Computed values

Crystal & Symmetry & Functional & Remark & E$_{form}$ [eV atom⁻¹] \\
\hline
Hf$_{3}$VSe$_{6}$Te$_{2}$ & Pm & rVV10 & - & -0.96 \\
Sr$_{2}$Ni$_{2}$Pd$_{4}$Sn intermetallic & C2 & PBEsol & - & -0.36 \\
scandium ruthenium germanide (ScRu$_{2}$Ge$_{2}$) & I4/mmm & r2SCAN & - & -0.55 \\
Ca$_{4}$BiSb$_{3}$O$_{14}$ & C2/m & SevenNet-0 (machine-learned potential) & - & -2.06 \\
hafnium selenide (Hf$_{5}$Se$_{8}$) & C2/m & OFR2 & doubtful: it includes the strain energy of another functional's geometry & -1.39 \\
HfWO5 & Pm & SCAN & - & -2.82 \\
Ti2Rh5Si & Pbam & r2SCAN & - & -0.95 \\
AuCu3-type UIr$_{3}$ & - & HSE06 & doubtful: it includes the strain energy of another functional's geometry & -0.79 \\
LaAuO & P4/nmm & r2SCAN+D3(BJ)-ATM & - & -2.41 \\
niobium tungsten silicide (Nb$_{2}$WSi$_{2}$) & P4/mbm & PET-OMat-S (machine-learned potential) & - & -0.48 \\
AgInBi & Immm & LDA & doubtful: it includes the strain energy of another functional's geometry & 0.05 \\
Y3MnAl3SiGe & P-6 & MS2 & - & -0.66 \\